Calculated properties

[optB86b-vdW] Zr₄CN in Cmmm, #65, (100) surface plane, t_film = 7.6 Å: density of states within about 0.2 eV of the Fermi level = 0.767 states/eV per atom
[SevenNet-l3i5 (machine-learned potential)] HfSe in P6̄m2, #187, (112̄0) surface plane, t_film = 3.5 Å: surface energy = 1.11 J/m2